compound & space group & case & functional & result \\
\hline
Al3Te2Se2 & C2/m & +1.5% biaxial strain in the (100) plane & r2SCAN & maximum first-shell Al–neighbour separation r_max 2.978 Å; (100) out-of-plane strain -0.781 % \\
silicon pyrophosphate (SiP2O7) & P63/m, hexagonal & - & revTPSS & directionally averaged hole effective mass (harmonic mean) 1.859 mₑ \\